Computed values

- GaAlAsP in Pm: MACE-MPA-0+D3(BJ) (machine-learned potential) mixing energy relative to GaAlAs₂ and GaAlP₂ in the Pmn21 structure 4.363 meV/atom